Calculated properties

Crystal, Space group, System, Theory, Remark, Result
LaPtPdIn, P-6m2, "(11-20) surface, 4.6 Å film", optB88-vdW, -, density of states within about 0.2 eV of the Fermi level 0.487 states/eV per atom
Zn₃Cu₂Au₄, #12, -, PBEsol, -, density of states within about 0.2 eV of the Fermi level 0.274 states/eV per atom; shear modulus (Hill average) 30.12 GPa; Young's modulus (Hill average) 84.65 GPa; Poisson's ratio (Hill average) 0.405; longitudinal speed of sound in a polycrystal 3.684 km/s; transverse speed of sound in a polycrystal 1.469 km/s
rutile VO2, P42/mnm, "(101) surface, 4.8 Å film", r2SCAN, -, density of states within about 0.2 eV of the Fermi level 0.222 states/eV per atom; spin polarisation near the Fermi level 100 %; largest spin moment on one atom 0.898 μB
CoSmSb₂, #129, "(100) facet, 6.4 Å thick film", PBEsol, -, density of states within about 0.2 eV of the Fermi level 2.867 states/eV per atom; spin polarisation near the Fermi level 79.08 %; largest spin moment on one atom 5.618 μB
NiCoAs, #216, "(110) facet, 5.7 Å thick film", HSE06, -, density of states within about 0.2 eV of the Fermi level 0.305 states/eV per atom
GaZn₄Ba₅, #123, "(110) facet, 11.3 Å thick film", r2SCAN, -, density of states within about 0.2 eV of the Fermi level 0.832 states/eV per atom
AlCo₂Ir, #123, "(110) facet, 7.4 Å thick film", PBEsol, doubtful, density of states within about 0.2 eV of the Fermi level 1.296 states/eV per atom
ZnSr₂Ba, #99, "(110) facet, 8.5 Å thick film", HSE06, doubtful, density of states within about 0.2 eV of the Fermi level 1.176 states/eV per atom